DFT results

At the DFT-r2SCAN level, K6HCl3 (space group P3m1) shows a width of the clear window above the lowest plasmon of 3.10 eV, a width of the hyperbolic range of photon energy of 0.45 eV, a chroma C* of 87, a lightness L* of 55, a redness a* of 14 and a yellowness b* of 86.
At the DFT-r2SCAN level, PdPtAl4 (space group No. 123) shows a width of the clear window above the lowest plasmon of 0.00 eV, a width of the hyperbolic range of photon energy of 0.00 eV, a chroma C* of 24, a lightness L* of 94, a redness a* of -6 and a yellowness b* of 23.
According to DFT-r2SCAN, ScZrN2 (space group No. 166) has a width of the clear window above the lowest plasmon of 0.35 eV, a width of the hyperbolic range of photon energy of 0.00 eV, a chroma C* of 71, a lightness L* of 77, a redness a* of 23 and a yellowness b* of 68.
According to DFT-r2SCAN, MgTaN2 (space group No. 194) has a width of the clear window above the lowest plasmon of 1.35 eV, a width of the hyperbolic range of photon energy of 0.12 eV, a chroma C* of 5, a lightness L* of 58, a redness a* of -4 and a yellowness b* of -3.
At the DFT-r2SCAN level, MgPd2Sn (space group Fm-3m) shows a width of the clear window above the lowest plasmon of 0.00 eV, a width of the hyperbolic range of photon energy of 0.00 eV, a chroma C* of 43, a lightness L* of 65, a redness a* of 43 and a yellowness b* of 5.
According to r2SCAN+rVV10, KIn2S3 (space group No. 164) has a width of the clear window above the lowest plasmon of 1.18 eV, a width of the hyperbolic range of photon energy of 1.12 eV, a chroma C* of 7, a lightness L* of 49, a redness a* of -5 and a yellowness b* of -4.
At the DFT-r2SCAN level, Sn2TaS2 (space group R3m) shows a width of the clear window above the lowest plasmon of 0.00 eV, a width of the hyperbolic range of photon energy of 0.00 eV, a chroma C* of 8, a lightness L* of 81, a redness a* of 2 and a yellowness b* of 7.
According to r2SCAN+rVV10, Ca2Hg (space group No. 62) has a width of the clear window above the lowest plasmon of 0.00 eV, a width of the hyperbolic range of photon energy of 0.00 eV, a chroma C* of 1, a lightness L* of 85, a redness a* of -1 and a yellowness b* of 0.00.